First-principles data

Calculations on adsorbed CH2CCH on Si–Ti-terminated C54-TiSi2(131) (lattice constants ordered a < b < c) with rev-vdW-DF2 yield a net Bader charge of the adsorbate of -2.02 e, an adsorption-induced work function shift Δφ for a surface area of 1.11 nm² per adsorbate of -0.05 eV and a highest harmonic wavenumber of the adsorbate of 3074 cm⁻¹.

With r2SCAN+rVV10, we obtain for AsH3 on dehydrated amorphous SiO2 with strained, exposed Si and 1.4 free OH/nm² (intact molecule, surface coverage 0.69 nm^-2) (remark: one small patch, and a learned potential made the glass; the surface is metastable, as it has a lower form) a net Bader charge of the adsorbate of 0.12 e and an E_vac(after adsorption) − E_vac(before adsorption) of -0.71 eV.

With r2SCAN+rVV10, we obtain for trisilylamine adsorbed on Ge(100)-(2×1), with one H on each dimer atom (intact molecule, surface coverage 0.78 nm^-2) a net Bader charge of the adsorbate of -0.02 e and an E_vac(after adsorption) − E_vac(before adsorption) of 0.00 eV.

With r2SCAN+rVV10, we obtain for GeH4 adsorbed on bare MgO(100) (coverage 0.71 per nm², intact) a net Bader charge of the adsorbate of -0.03 e and an E_vac(after adsorption) − E_vac(before adsorption) of -0.03 eV.

With r2SCAN+rVV10, we obtain for atomic N adsorbed on hydroxylated anatase TiO2(001), with 4.7 terminal OH per nm² (coverage of 0.78 × 10¹⁴ cm⁻²) (remark: the real surface's reconstruction is left out; at best metastable, as a reacted form is lower in r2SCAN+rVV10; a bond of the surface opens) a net Bader charge of the adsorbate of -0.46 e, an E_vac(after adsorption) − E_vac(before adsorption) of 0.09 eV and an absolute value of the Hirshfeld magnetic moment on the adsorbate of 0.41 μ_B.

With r2SCAN+rVV10, we obtain for pyridine adsorbed on TiN(111), with a full layer of NH in the places of the next N (coverage 1.08 per nm², intact) (remark: an idealized termination) a net Bader charge of the adsorbate of 0.00 e and a change in work function on adsorption (ΔΦ) of -0.01 eV.

Calculations on SiH2 on clean Si(100)-p(2×2) with buckled dimers (intact molecule, surface coverage 0.85 nm^-2) with r2SCAN+rVV10 yield a net Bader charge of the adsorbate of 0.13 e and an E_vac(after adsorption) − E_vac(before adsorption) of -0.24 eV.

With r2SCAN+rVV10, we obtain for MoF6/monolayer MoS2, freestanding (intact molecule, surface coverage 0.72 nm^-2) (remark: the gap nearly closes, so it's sensitive to the cell and method) a net Bader charge of the adsorbate of -0.11 e and an E_vac(after adsorption) − E_vac(before adsorption) of 0.18 eV.

With r2SCAN+rVV10, we obtain for atomic H on the bare (-111) surface of monoclinic ZrO2 (coverage of 0.75 × 10¹⁴ cm⁻²) (remark: a self-trapped state could be lower; the gap nearly closes, so it's sensitive to the cell and method) a net Bader charge of the adsorbate of 0.58 e, an E_vac(after adsorption) − E_vac(before adsorption) of -0.41 eV and an absolute value of the Hirshfeld magnetic moment on the adsorbate of 0.00 μ_B.

With r2SCAN+rVV10, we obtain for HCl adsorbed on bare GaSb(110) (coverage 0.63 per nm², intact) a net Bader charge of the adsorbate of -0.09 e and an E_vac(after adsorption) − E_vac(before adsorption) of -0.01 eV.

Calculations on TiCl4 adsorbed on fluorinated wurtzite ZnO(0001), with 5.6 bridging F per nm² (coverage 0.92 per nm², intact) with r2SCAN+rVV10 (remark: partly dissociated, with a bond stretched by over 18%; the slab has an unscreened polarization field; a bond of the surface opens) yield a net Bader charge of the adsorbate of -0.28 e and an E_vac(after adsorption) − E_vac(before adsorption) of 0.42 eV.

With rev-vdW-DF2, we obtain for SiCl2F adsorbed at the Ru/Si-terminated (110) face of CsCl-type RuSi a net Bader charge of the adsorbate of -0.12 e, an adsorption-induced work function shift Δφ for a surface area of 0.97 nm² per adsorbate of 0.44 eV and a highest harmonic wavenumber of the adsorbate of 828 cm⁻¹.

Calculations on tailed-C7 adsorbed on Ir(211) (tailed-C7: a ring of six bare carbon atoms with a seventh on it) with rev-vdW-DF2 yield a net Bader charge of the adsorbate of -1.03 e, an adsorption-induced work function shift Δφ for a surface area of 1.09 nm² per adsorbate of -0.05 eV and a highest harmonic wavenumber of the adsorbate of 1287 cm⁻¹.

With rev-vdW-DF2, we obtain for RuH(PF3) adsorbed on Al-terminated RuAl(100) a net Bader charge of the adsorbate of -1.86 e, an adsorption-induced work function shift Δφ for a surface area of 1.07 nm² per adsorbate of 1.39 eV and a highest harmonic wavenumber of the adsorbate of 1842 cm⁻¹.

With rev-vdW-DF2, we obtain for adsorbed CH2NH2 on Si-terminated CoSi2(111) a net Bader charge of the adsorbate of -0.50 e, an adsorption-induced work function shift Δφ for a surface area of 1.12 nm² per adsorbate of -0.83 eV and a highest harmonic wavenumber of the adsorbate of 3368 cm⁻¹.

With r2SCAN+rVV10, we obtain for Ti(NMe2)4 adsorbed on amorphous InGaZnO4 with 6.9 OH per nm² (intact molecule, surface coverage 0.86 nm^-2) (remark: one small patch, and a learned potential made the glass; the surface is metastable, as it has a lower form) a net Bader charge of the adsorbate of 0.15 e and an E_vac(after adsorption) − E_vac(before adsorption) of -0.48 eV.